DFT results

RPBE ΔSCF on r2SCAN+rVV10 geometries run on clean Ta(110) surface, surface Ta atom (bonded to 10 Ta, and to Cl of the adsorbate; 0.1 Å above the adsorbate-free surface's top heavy atom; one of 4 alike) beside reacted BCl3 (split into BCl (on Ta) and 2 × Cl (on Ta)), adsorbate coverage of 0.81 per nm² (remark: its lab check passed, but had no case like this; other products may be lower) finished: Ta 4f7/2 BE (vs. E_F, one-point calibration to experiment) = 22.03 eV, binding energy offset of the tantalum 4f7/2 photoemission peak from the substrate's own peak = 0.46 eV